Computed values

## (0001) face of hexagonal-phase La2O3 after hydroxylation, with OH at an areal density of 10.0 nm⁻², Cl atom (bonded to 3 La of the surface) of reacted Cl2 (split into 2 × Cl (on La)), surface concentration Γ = 0.83 nm⁻²
r2SCAN ΔSCF on r2SCAN+rVV10 geometries results
remark: not checked against measurements; one of several forms of this termination; the surface is metastable, as it has a lower form; other products may be lower
Cl 2p3/2 BE shift due to initial-state effects (reference: Cl attached to one Cl in an isolated Cl2 molecule): -3.89 eV

## clean (110) surface of InP, Cl atom (bonded to Mo; Cl-Mo 2.42 Å) of intact adsorbed MoO2Cl2, surface concentration Γ = 0.68 nm⁻²
r2SCAN ΔSCF on r2SCAN+rVV10 geometries results
remark: not checked against measurements
Cl 2p3/2 binding-energy shift excluding final-state relaxation, relative to Cl bound to Mo in gaseous MoO2Cl2: -1.46 eV